DFT results

crystal & method & remark & result \\
\hline
CH at an tellurium site in freestanding monolayer 2H-MoTe2 & rev-vdW-DF2 & a carrier spreads over the cell; a lower bound, as the guest's own compounds aren't counted; not checked against measurements & formation energy of the neutral defect under Mo-rich conditions, with C from graphite and H from H2 gas 1.53 eV; formation energy of the neutral defect under Te-rich conditions, with C from graphite and H from H2 gas 1.79 eV \\
substitutional Ru on the Mo site next to S vacancy in freestanding 2H-MoS2 monolayer & HSE06 & a hybrid suits the metal reservoir poorly; not checked against measurements & formation energy when neutral (from hcp Ru, bcc Mo and α-S) 4.04 eV \\
Co substituting for W in free-standing monolayer 2H-WSe2 & r2SCAN+rVV10 & not checked against measurements & formation enthalpy of the neutral defect with respect to hcp Co and bcc W 3.15 eV \\
Ti_Zr in free-standing monolayer 1T-ZrS2 & rev-vdW-DF2 & a lower bound, as the guest's own compounds aren't counted; not checked against measurements & E^f[D^0] at the Zr-rich limit, with hcp Ti as the Ti reservoir 0.95 eV; E^f[D^0] at the S-rich limit, with hcp Ti as the Ti reservoir -3.75 eV \\
free-standing TiS3 monolayer with Hf at the Ti site & HSE06 & not checked against measurements & formation energy when neutral (from hcp Hf and hcp Ti) -0.82 eV \\
silver on the boron site in freestanding monolayer h-BN & rev-vdW-DF2 & depends on the cell's size; a lower bound, as the guest's own compounds aren't counted; not checked against measurements & E_form of the neutral defect, B-rich, Ag reference: fcc bulk 9.07 eV; E_form of the neutral defect, N-rich, Ag reference: fcc bulk 6.52 eV \\
Sn on Ge's site in free-standing monolayer GeSe (puckered) & HSE06 & not checked against measurements & formation energy when neutral (from α-Sn and diamond-structure Ge) -0.38 eV \\
free-standing monolayer 2H-WS2 with Cl replacing S next to a vacancy of S in the opposite S plane & r2SCAN+rVV10 & not checked against measurements & formation energy of the neutral defect, referenced to Cl2 gas and α-S 3.96 eV \\
an adatom of Cu on free-standing monolayer InSe & r2SCAN+rVV10 & the same atoms are lower as another defect; not checked against measurements & formation energy of the neutral defect relative to bulk fcc Cu 2.28 eV \\
P_Se in free-standing monolayer 1T-ZrSe2 & r2SCAN+rVV10 & depends on the cell's size; a lower bound, as the guest's own compounds aren't counted; not checked against measurements & E_f (q = 0), Zr-rich, μ_P from black P -0.04 eV; E_f (q = 0), Se-rich, μ_P from black P 2.20 eV \\
H_S in free-standing monolayer 1T-SnS2 & HSE06 & a lower bound, as the guest's own compounds aren't counted; not checked against measurements & E_form of the neutral defect, Sn-rich, H reference: H2 gas 1.49 eV; E_form of the neutral defect, S-rich, H reference: H2 gas 2.17 eV \\
Pd on Pt's site in free-standing monolayer 1T-PtS2 & r2SCAN+rVV10 & a lower bound, as the guest's own compounds aren't counted; not checked against measurements & E_form of the neutral defect, Pt-rich, Pd reference: fcc bulk 0.60 eV; E_form of the neutral defect, S-rich, Pd reference: fcc bulk -0.50 eV \\